DFT results

* chalcopyrite AlGaAs₂ (I4̄2d, no. 122), carriers: electrons, per-atom: 0.1: r²SCAN SC transition temperature (r2SCAN, electron-doped, 0.1 e⁻/atom) 3.4 K, Tc (anisotropic, r2SCAN, 0.1 e⁻/atom doping) 3.5 K, EPC constant λ at an n-type doping level of 0.1 electrons/atom (r2SCAN) 0.65, r2SCAN logarithmically averaged phonon energy ħω_log with 0.1 added electrons per atom 11.8 meV
* (213̄0) Bi₃Pb₄ surface (R3̄, no. 148): r²SCAN+rVV10 surface energy per unit area 0.46 J/m^2
* In₄S₃ (P4₂/m, no. 84): r²SCAN average volume per atom 27.9 Å3/atom
* Zn₄OS₃ (P4̄3m, no. 215): Boltzmann equation in the hybrid HSE06 wave-like tunneling fraction of κL at room temperature from the Boltzmann transport equation with HSE06 1.68 %, max-to-min anisotropy ratio of the phonon thermal conductivity at room temperature from HSE06 BTE calculations 1.00, smallest principal value of the HSE06 BTE lattice thermal conductivity tensor at room temperature 21.01 W/(m·K), avg. phonon linewidth/frequency (300 K, BTE, HSE06) 2.39 %, directionally averaged HSE06 κL at room temperature 21.0 W/(m·K)
* Se₂S (P2₁/c, no. 14), temperature: 900, bands: hse06, carriers: electrons, doping: 19: strained cells' stresses (r²SCAN) P-wave modulus (AMSET input) 21 GPa
* ReWV₂ (P4/mmm, no. 123): r²SCAN formation energy from the elements -0.29 eV/atom
* ScWC2 (P63/mmc): r²SCAN total magnetic moment per atom 0.00 Bohr magnetons per atom
* GdYO2Se (P3m1): HSE computed smallest direct band-gap energy Eg,dir 3.38 eV
* Sr₂H₂O (P3̄m1, no. 164): r²SCAN conduction-band effective mass 0.83 m0
* WMgO₄ (C2/m, no. 12): r²SCAN+U calculated density 5.60 g/cc, decomposition energy ΔEd (compound minus competing phases) 54 meV per atom; vs measured: WMgO4 (P2/c): density = 6.89 g/cm³
* La2Si2O7 (C2/m): HSE computed band gap Eg 6.22 eV
* YKTe₄ (P4/nbm, no. 125): r²SCAN+rVV10 calculated density 5.27 g/cc, decomposition energy ΔEd (compound minus competing phases) 5 meV per atom, cohesive energy per atom 3.65 eV/atom
* Mo₂Ba₃O₈ (C2/c, no. 15): r²SCAN+U average volume per atom 17.0 Å3/atom
* WVO₄ (P1̄, no. 2), gap: HSE06, wavelength: 633, thickness: 200: r²SCAN+U computed Kane energy at the minimum direct band gap 0.00 eV
* Pt₃Zn₂O₈ (R3m, no. 160): DD-r²SCANH with spin-orbit coupling DD-r²SCANH direct–fundamental gap difference Eg,dir − Eg 0.01 eV
* (110) Nb₁₂ZrN surface (I4/mmm, no. 139): r²SCAN surface energy per unit area 2.20 J/m^2